LAK predicts that beryllium telluride (space group Cmc21) has a computed E_gap of 2.64 eV. In experiments on BeTe (F-43m), the band gap is 2.8 eV (indirect). mBJ predicts that ordered BaS0.75Se0.25 (space group Pm-3m) has a computed E_gap of 3.22 eV. DFT (r2SCAN) gives Ca1 Sc1 Se1 Te1 (space group R3m) (using the CaYTeSe cell parameters) a computed E_gap of 0.00 eV. TASK predicts that Al3 As2 N1 (space group I-4m2) ((001) in-plane biaxial strain of +3%) has a computed E_gap of 1.77 eV. DFT (PBEsol) gives Au1 Br1 Cl1 Cs4 I1 (space group P2/m) a computed E_gap of 3.33 eV. OFR2 predicts that aluminum monoselenide (space group Fm-3m) has a computed E_gap of 0.00 eV. PBEsol+D3(BJ) predicts that Ag1 Al1 I6 Rb2 (space group Fm-3m) has a computed E_gap of 0.00 eV. DFT (r2SCAN) predicts that Ag2 Ge1 Mg1 S4 (space group P-42m) (using the MgAg2SnS4 cell parameters) has a computed E_gap of 0.88 eV.